DFT results

a 6-atom Ni cluster on bare TiN(111), ending in Ti, unreacted with the surface by r2SCAN+rVV10 (remark: this method missed its lab check; the slab's magnetism may be an artefact) -> energy of the heaped or upright form less the flat-lying form 1.87 eV